Formula	Symmetry	Case	Theory	Result
VPt3	Pm-3m	Al substituting for Pt, 1 in 24	r2SCAN+D3(BJ)-ATM	N(E) within ~0.4 eV of EF 0.793 states/eV per atom; spin polarization near the Fermi level 66.78 %; net spin magnetic moment per cell 12.64 μ_B; largest local spin magnetic moment μ_spin 1.877 μ_B
WCo3Ni4	I4/mmm	Vac_W^{0} center, 32-atom supercell, referenced to the pure elements	r2SCAN	ΔEf 1.32 eV